Computed values

HSE06 run on In2TeSe, atomically thin sheet, uniaxial strain ε_yy = +1%, y in-plane and ⊥ shortest lattice vector finished: calculated min. direct gap = 1.879 eV
HSE06@PBE run on Mg2HfPbO6 (space group Amm2) finished: calculated min. direct gap = 2.571 eV